formula, functional, remark, result
Ti(CH3)2* + H* → Ti(CH3)* + CH4* on the Si-terminated C49-TiSi2(021) surface (lattice parameters a < c < b), rev-vdW-DF2, "the barrier may be far too high, as the path may not begin at the reactant's lowest pose; the path may not begin at the reactant's pose", "stretched Ti-C bond length in the TS geometry (bond breaking) 2.24 Å; dTS(C-H), forming bond 1.69 Å; ν_imag of the transition state (magnitude, slab frozen) 590 cm⁻¹; transition-state net Bader charge of the adsorbate 0.13 e; ZPE correction to Ea,fwd -0.07 eV"
reaction Ti(cyclo[CCHCHCHCH])(N(CH3)2)3* → Ti(N(CH3)2)3* + cyclo[CCHCHCHCH]* on Al-terminated γ-TiAl(110), rev-vdW-DF2, "a lower path, on which other bonds change too, may exist; the barrier may be too low, as DFT didn't follow the whole path", "stretched Ti-C bond length in the TS geometry (bond breaking) 3.33 Å; ν_imag of the transition state (magnitude, slab frozen) 43 cm⁻¹; transition-state net Bader charge of the adsorbate -1.95 e; ZPE correction to Ea,fwd -0.02 eV"
reaction TiCp2* + H* → Ti(Cp)* + CpH* on N/Ti-terminated TiN(100), rev-vdW-DF2, "the saddle is only one stage's, and another may be higher; DFT didn't follow the whole path", "stretched Ti-C bond length in the TS geometry (bond breaking) 2.31 Å; dTS(C-H), forming bond 1.35 Å; ν_imag of the transition state (magnitude, slab frozen) 1221 cm⁻¹; transition-state net Bader charge of the adsorbate 0.19 e; ZPE correction to Ea,fwd -0.08 eV"
reaction Ti(Cp)* → Ti* + (Cp)* on Al-terminated Al3Ti(110), rev-vdW-DF2, -, "stretched Ti-C bond length in the TS geometry (bond breaking) 3.42 Å; ν_imag of the transition state (magnitude, slab frozen) 37 cm⁻¹; transition-state net Bader charge of the adsorbate -0.35 e; ZPE correction to Ea,fwd -0.06 eV"